DFT results

Crystal & Symmetry & System & Theory & Remark & Result \\
\hline
(10$\bar{1}$0)-oriented UPdIn surface & P$\bar{6}$2m, #189 & thickness t = 6.2 Å & DFT (r2SCAN) & - & magnetic moment 1.03 μB/atom \\
Ni4Cu3Al & I4/mmm & (100) surface, 3.6 Å film & hybrid DFT (HSE06) & - & calculated band gap E$_{g}$ 0.00 eV \\
K3NiO2 & P42/mnm & (100) surface, 12.0 Å film & r2SCAN+rVV10 & - & density of states N(E) averaged over approximately E$_{F}$ ± 0.2 eV 0.358 states/eV per atom; spin polarization ratio near the Fermi energy -98.48 %; maximum atom-resolved spin moment 0.904 μB \\
MgSc$_{2}$Ge$_{2}$ & P4/mbm, #127 & - & r2SCAN+D3(BJ)-ATM & - & ΔH$_{f}$ -0.81 eV per atom \\
In$_{4}$Bi$_{2}$SeS$_{7}$ & Cm, #8 & - & DFT-LDA & doubtful: it includes the strain energy of another functional's geometry & mixing enthalpy with respect to Imma In$_{2}$BiS$_{4}$ and Imma In$_{2}$BiSe$_{4}$ 1.442 meV atom⁻¹ \\
Ta$_{3}$NbW$_{2}$Ru$_{2}$ & Pmm2, #25 & neutral antisite Nb on the W sublattice, 32-site supercell & hybrid DFT (HSE06) & - & density of states N(E) averaged over approximately E$_{F}$ ± 0.4 eV 0.342 states/eV per atom \\
NbVS$_{5}$ & P2$_{1}$/m, #11 & W substitutional on vanadium, on 1 of 4 sublattice sites & PET-OMat-S (machine-learned potential) & doubtful: it includes the strain energy of another functional's geometry & substitution energy E$_{sub}$ 0.65 eV \\
CuClI & P$\bar{1}$, #2 & - & HISS & - & density of states N(E) averaged over approximately E$_{F}$ ± 0.2 eV 0.377 states/eV per atom \\
(110)-oriented triclinic copper(II) tungstate surface & - & thickness t = 10.3 Å & DFT (PBEsol) & not the ground state & surface energy γ 0.78 J/m2 \\
Y$_{2}$FeRu$_{3}$As$_{2}$P$_{2}$ & C2, #5 & - & hybrid DFT (HSE06) & - & calculated band gap E$_{g}$ 0.00 eV \\
(110)-oriented Hf$_{2}$AgCu surface & P4mm, #99 & thickness t = 9.4 Å & DFT (r2SCAN) & - & surface energy γ 1.84 J/m2 \\
AgNCO & P2$_{1}$/m, #11 & - & GAM & - & calculated band gap E$_{g}$ 3.23 eV \\
hcp Ba & P63/mmc & - & WC & - & density of states N(E) averaged over approximately E$_{F}$ ± 0.2 eV 1.666 states/eV per atom; average v$_{F}$ 2.386 10⁵ m/s \\
GaAlBAs3 & Cm & neutral As vacancy (site 2 of 3), 36-atom cell & hybrid DFT (HSE06) & doubtful & total magnetization of the cell 0.500 μB; maximum atom-resolved spin moment 0.136 μB \\
(110)-oriented RuCoCuAl surface & F$\bar{4}$3m, #216 & thickness t = 4.1 Å & DFT (PBEsol) & - & magnetic moment 0.60 μB/atom \\
SrPdAuSn$_{2}$ & P4/nmm, #129 & - & hybrid DFT (HSE06) & - & calculated band gap E$_{g}$ 0.00 eV \\